| Formula | Space group | Case | Theory | Remark | Result |
|---|---|---|---|---|---|
| MoW3S8 | R3m | -0.75% biaxial strain in the (0001) plane | PBE+D3(BJ) | - | frequency of the lowest Γ-point optical mode (negative values denote imaginary frequencies) 133.1 1/cm; average electronic part of the relative permittivity 11.97; direction-averaged n(0) 3.460 |
| tetragonal FeNi2 | I4/mmm, no. 139 | - | PBEsol | - | frequency of the lowest Γ-point optical mode (negative values denote imaginary frequencies) 184.6 1/cm |
| monoclinic AgAlMo12Pt2 | P2/m, no. 10 | - | EAM (force field) | - | frequency of the lowest Γ-point optical mode (negative values denote imaginary frequencies) 87.18 1/cm |
| rutile hafnia | P42/mnm, no. 136 | - | optB86b-vdW | - | frequency of the lowest Γ-point optical mode (negative values denote imaginary frequencies) 95.69 1/cm |
| trigonal magnesium antimonide | P-3m1, no. 164 | uniaxially strained by +0.8% along [0001] | PBEsol | - | frequency of the lowest Γ-point optical mode (negative values denote imaginary frequencies) 74.83 1/cm |
| ClCuTe2 | - | ultrathin sheet | PET-MAD-S 1.6 (machine-learned potential) | - | frequency of the lowest Γ-point optical mode (negative values denote imaginary frequencies) 47.64 1/cm |
| GaAlAs2 | P3m1 | - | PET-MAD-S 1.6+D3(BJ) (machine-learned potential) | - | frequency of the lowest Γ-point optical mode (negative values denote imaginary frequencies) 69.20 1/cm |
| chalcopyrite copper gallium diselenide | - | (001) biaxial strain, ε = +1.6% | PET-OMAD-S (machine-learned potential) | - | frequency of the lowest Γ-point optical mode (negative values denote imaginary frequencies) 59.86 1/cm |
| cubic indium suboxide | Pn-3m, no. 224 | - | revPBE | - | frequency of the lowest Γ-point optical mode (negative values denote imaginary frequencies) -90.72 1/cm |
| rutile tin dioxide | P42/mnm, no. 136 | (001) biaxial strain, ε = +1% | PBE | - | frequency of the lowest Γ-point optical mode (negative values denote imaginary frequencies) 117.3 1/cm |
| rhombohedral magnesium tin nitride | R3m, no. 160 | uniaxially strained by +1% along [0001] | PBE | - | frequency of the lowest Γ-point optical mode (negative values denote imaginary frequencies) 122.4 1/cm |
| monoclinic C6Si5Sn | Cm, no. 8 | - | GFN1-xTB (tight binding) | - | frequency of the lowest Γ-point optical mode (negative values denote imaginary frequencies) 163.9 1/cm |
| Cu5ZnO6 | P-3m1 | - | SevenNet-0 (machine-learned potential) | - | frequency of the lowest Γ-point optical mode (negative values denote imaginary frequencies) -229.5 1/cm |
| AlB2-type lutetium diboride | P6/mmm, no. 191 | - | PBEsol | - | frequency of the lowest Γ-point optical mode (negative values denote imaginary frequencies) 363.1 1/cm |
| tetragonal zinc tin arsenide | P-4m2, no. 115 | - | optB88-vdW | - | frequency of the lowest Γ-point optical mode (negative values denote imaginary frequencies) 65.02 1/cm |
| monoclinic ordered Cd0.25Zn0.75O | Cm, no. 8 | - | SevenNet-l3i5 (machine-learned potential) | - | frequency of the lowest Γ-point optical mode (negative values denote imaginary frequencies) 64.55 1/cm |
| trigonal ordered AlTe0.5Se0.25S0.25 | P3m1, no. 156 | - | PET-OMat-S+D3(BJ) (machine-learned potential) | - | frequency of the lowest Γ-point optical mode (negative values denote imaginary frequencies) 21.25 1/cm |
| Co3GaN | Pm-3m | - | PBEsol | - | frequency of the lowest Γ-point optical mode (negative values denote imaginary frequencies) 139.1 1/cm |
| orthorhombic ordered PbZr0.5Hf0.5O3 | Pmm2, no. 25 | - | SevenNet-l3i5 (machine-learned potential) | - | frequency of the lowest Γ-point optical mode (negative values denote imaginary frequencies) -49.10 1/cm |
| trigonal ordered ZnS0.75Se0.25 | P3m1, no. 156 | under 3 GPa | PBEsol | - | frequency of the lowest Γ-point optical mode (negative values denote imaginary frequencies) 46.66 1/cm |
| trigonal Co2Pd | P-3m1, no. 164 | - | PET-OMat-S (machine-learned potential) | - | frequency of the lowest Γ-point optical mode (negative values denote imaginary frequencies) 89.88 1/cm |
| O2PbSn | - | ultrathin sheet, biaxial in-plane strain ε = +1% | PET-MAD-S 1.6 (machine-learned potential) | - | frequency of the lowest Γ-point optical mode (negative values denote imaginary frequencies) 95.36 1/cm |
| rhombohedral CrO3V | R32, no. 155 | - | MACE-MPA-0 (machine-learned potential) | - | frequency of the lowest Γ-point optical mode (negative values denote imaginary frequencies) 198.3 1/cm |
| tetragonal HgPb4Pd | I422, no. 97 | - | PET-OMat-S (machine-learned potential) | - | frequency of the lowest Γ-point optical mode (negative values denote imaginary frequencies) -36.42 1/cm |
| K4Pd3AuPb4 | C222 | - | SevenNet-0 (machine-learned potential) | - | frequency of the lowest Γ-point optical mode (negative values denote imaginary frequencies) 20.34 1/cm |
| Ti2CSn MAX phase | P63/mmc | -0.8% biaxial strain in the (0001) plane | PET-MAD-S 1.6 (machine-learned potential) | - | frequency of the lowest Γ-point optical mode (negative values denote imaginary frequencies) 61.85 1/cm |
| B2 RuSc | - | (001) biaxial strain, ε = -1.5% | CHGNet 0.3.0 (machine-learned potential) | - | frequency of the lowest Γ-point optical mode (negative values denote imaginary frequencies) 109.1 1/cm |
| rhombohedral silver sulfide bromide | R3, no. 146 | - | PBEsol | - | frequency of the lowest Γ-point optical mode (negative values denote imaginary frequencies) 54.94 1/cm |
| hcp Li | P63/mmc | +1% uniaxial strain along [11-20] | PBE | doubtful | frequency of the lowest Γ-point optical mode (negative values denote imaginary frequencies) 114.3 1/cm |
| hexagonal silicon carbide | P63/mmc, no. 194 | under uniaxial strain of +2% in the [11-20] direction, other dimensions fixed | PBE | - | frequency of the lowest Γ-point optical mode (negative values denote imaginary frequencies) 109.5 1/cm |
| Mg3Zn3TeS2Se3 | P31m | - | PBE | - | frequency of the lowest Γ-point optical mode (negative values denote imaginary frequencies) 55.26 1/cm; average electronic part of the relative permittivity 5.891; direction-averaged n(0) 2.427 |
| corundum-type indium(III) oxide | R-3c, no. 167 | (0001) in-plane biaxial strain of +2%, no out-of-plane cell relaxation | PET-OMAD-S (machine-learned potential) | - | frequency of the lowest Γ-point optical mode (negative values denote imaginary frequencies) 116.1 1/cm |